chalcopyrite MgSiP₂ (space group I4̄2d, No. 122), (102) face
functional: r2SCAN+rVV10
surface formation energy: 1.03 J/m^2

TaWGe (space group P-62m)
functional: r²SCAN
ρ_calc: 15.20 g/cc
cohesive energy: 6.76 eV atom⁻¹
N(EF): 0.282 per eV per atom

CdBe₃Te₄ (space group P4̄m2, No. 115)
functional: r²SCAN
formation enthalpy: -0.45 eV atom⁻¹

LiNb2S4 (space group P-3m1)
functional: r²SCAN
calculated electronic band gap: 0.00 eV

Bi₂Ta₃Te₅ (space group I4̄3m, No. 217)
functional: r2SCAN+rVV10
ρ_calc: 10.82 g/cc
E_hull (compound itself excluded from the hull): 76 meV atom⁻¹
cohesive energy: 4.52 eV atom⁻¹

LiInGeO4 (space group Pnma), carriers: electrons
functional: HSE
minimum eigenvalue of the electron effective mass tensor at the HSE06 level: 0.33 m_e
me* (HSE06, heaviest direction): 0.37 m_e
electron density-of-states effective mass (HSE06): 0.35 m_e
assured HSE06 electron DOS effective mass: 0.35 m_e
HSE06 conduction-band complexity factor: 1
assured electron complexity factor (HSE06): 1

Mg4Se3S (space group R3m), (10-14) surface
functional: r2SCAN+rVV10
surface formation energy: 0.71 J/m^2

LiTi2N3 (space group C2/m)
functional: r²SCAN
incompressibility: 211 GPa

Ba₃LaTl₂Pb₆ (space group P3̄m1, No. 164)
functional: vdW-DF-cx
formation enthalpy: -0.46 eV atom⁻¹

CaTc₂Zn₃ (space group P6/mmm, No. 191)
functional: GGA-PBEsol
average volume per atom: 16.5 A^3/atom

KTlF₂ (space group P4/nmm, No. 129)
functional: rev-vdW-DF2
net magnetization: 0.00 μB per atom

Be2SeS (space group I-42d), temperature: 300
functional: Boltzmann equation in r2SCAN
lattice thermal conductivity (κxx + κyy + κzz)/3 at 300 K in r2SCAN: 55.5 W/(m K)
minimum over directions of the lattice thermal conductivity κl at 300 K from r2SCAN Boltzmann transport: 52.51 W/(m K)
lattice thermal conductivity anisotropy ratio κ_max/κ_min at 300 K (BTE, r2SCAN): 1.17
average relative linewidth ⟨Γ/ω⟩ at 300 K from the r2SCAN phonon Boltzmann equation: 0.30 %
coherence fraction κC/(κP + κC) at 300 K from r2SCAN BTE calculations: 0.00 %

Fe₁₄CoAl (space group Cmmm, No. 65), (010) face
functional: r²SCAN
surface formation energy: 2.50 J/m^2

MgInAlO4 (space group P2/m)
functional: r²SCAN
net magnetization: 0.00 μB per atom

CrB₂ (space group P6₃/mmc, No. 194), (112̄2) face, treated as non-magnetic
functional: r²SCAN
work function φ: 4.25 eV
experiment: CrB2 (P6/mmm): work function 3.36 eV (thermionic constant term, thermionic emission)

Ru₄Nb₁₀O₇ (space group P4/mmm, No. 123)
functional: HSE
calculated electronic band gap: 0.00 eV

SrTa₂Si₄O₁₄ (space group Cmm2, No. 35)
functional: r²SCAN
average volume per atom: 14.4 A^3/atom

Li₆C₃Cl₂ (space group Pbca, No. 61)
functional: HSE
formation enthalpy: -0.69 eV atom⁻¹

Al₄TeS₈ (space group F4̄3m, No. 216), (210) face
functional: r²SCAN
surface formation energy: 0.13 J/m^2

Re₄Si₇ (space group P4̄c2, No. 116)
functional: r²SCAN
ρ_calc: 10.36 g/cc
E_hull (compound itself excluded from the hull): 74 meV atom⁻¹
cohesive energy: 6.06 eV atom⁻¹

Ac4OsCI2 (space group P-3m1)
functional: r²SCAN
incompressibility: 41 GPa

MgTi6N8 (space group Fm-3m)
functional: r²SCAN
average volume per atom: 9.8 A^3/atom

K₄Ca₃LaMn₈Sn₄Sb₄ (space group P4mm, No. 99)
functional: r²SCAN
remark: the magnetic order is undecided
highest magnetic moment on any atom: 4.20 μ_B
spontaneous magnetization: 0.01 T
magnitude of the spin polarisation of the Fermi-level density of states: 50 %
min(E_non-FM) − EFM: -210 meV per magnetic atom

(C2H6)(CH4)(HCl)2(PBrF2) (space group P-1)
functional: r2SCAN+rVV10
G: 2 GPa
E-modulus: 6 GPa

Ti₂Ta₂O₉ (space group C2/m, No. 12)
functional: r²SCAN
formation enthalpy: -3.16 eV atom⁻¹

Sc₆Zr₂N₇ (space group Fm3̄m, No. 225)
functional: r²SCAN
calculated electronic band gap: 0.00 eV

delafossite AgFeO₂ (space group R3̄m, No. 166)
functional: r2SCAN+U
ρ_calc: 6.51 g/cc
E_hull (compound itself excluded from the hull): -30 meV atom⁻¹
experiment: density 6.39 g/cm³ (delafossite, single crystal, Berman balance in toluene)

NaB12 (space group I-42m)
functional: r²SCAN
ρ_calc: 2.47 g/cc
cohesive energy: 5.75 eV atom⁻¹
N(EF): 0.238 per eV per atom

Be₂B₂O₅ (space group P2₁, No. 4)
functional: r2SCAN, harmonic
lowest Γ-point optical phonon frequency (r2SCAN, negative if imaginary): 258 cm⁻¹
r2SCAN maximum zone-center phonon frequency without the nonanalytic correction: 1197 cm⁻¹
lowest r2SCAN phonon frequency at zone-boundary points q = G/2 (negative if imaginary): 140 cm⁻¹
largest-magnitude imaginary frequency in the r2SCAN phonon spectrum (shown as negative, 0 if none): 0 cm⁻¹
highest frequency in the r²SCAN phonon dispersion: 1300 cm⁻¹
average phonon frequency ⟨ω⟩ calculated with r2SCAN: 685 cm⁻¹

Sr₆CaY₂O₉ (space group P3̄1m, No. 162), spin-orbit: if heavy
functional: r²SCAN
r2SCAN square-wire resistivity ρ (w = 8 nm, T = 300 K, any SOC correction included): 55.7 μΩ cm

CaMg₅Ta₂O₂N₆ (space group Cm, No. 8), treated as non-magnetic
functional: r²SCAN
average volume per atom: 10.6 A^3/atom

SmAcBe₂O₅ (space group P2₁/c, No. 14)
functional: r²SCAN
incompressibility: 142 GPa